DFT results

[vdW-DF-cx] CuScCl₄ (I4̄) (remark: without LO-TO splitting): ω_max(Γ) = 369 cm-1
[hybrid DFT (HSE06)] LiSr₄B₃N₆ (Im3̄m): calculated direct band gap = 4.176 eV
[hybrid DFT (HSE06)] ordered MgBe₂S₁.₅Se₁.₅ (P3m1): cell volume per atom = 18.4 Å3/atom
[DFT (r2SCAN)] Sc₂Au₄ZnGa (P4/mmm): cell volume per atom = 17.5 Å3/atom
[DFT (PBEsol)] Tl₂HgSiSe₄ (I4̄2m), pressurized to 0.5 GPa: cell volume per atom = 25.8 Å3/atom
[r2SCAN+D3(BJ)-ATM] YAgSe₂ (P4̄2₁m): directional harmonic mean hole mass ⟨1/mh*⟩⁻¹ = 0.545 m_0
[DFT (r2SCAN)] monoclinic Cu₂SiS₃, ε_biax = -1.5% in the (001) plane (remark: without LO-TO splitting): ω_max(Γ) = 566 cm-1
[DFT (PBEsol)] Ba₃As₆N₈O₆ (P3̄): electron band mass = 0.41 m_0